According to r²SCAN+rVV10, TiWSSe2Te (space group P3m1) has a density of states within about 0.4 eV of the Fermi level of 0.382 states/eV per atom.
According to r2SCAN, SnPt3Sb2 (space group Cmcm) has a volume of 20.6 Å³/atom.